Simulation summary

* pre-reactive complex for the protonolysis reaction Ta(NH2)Cl4 + NH3 → Ta(NH2)2Cl3 + HCl in the gas phase, spin-zero state: ωB97X-D3(BJ) d(Ta–Cl) for the bond broken by the reaction 2.36 Å, MBO of the Ta–Cl bond that breaks in the reaction 1.05, d(H–N) for the bond broken by the reaction 1.02 Å, MBO of the H–N bond that breaks in the reaction 0.95, Ta-N bond distance (bond that forms during the reaction) 2.36 Å, Mayer bond order of the Ta–N bond formed in the reaction 0.42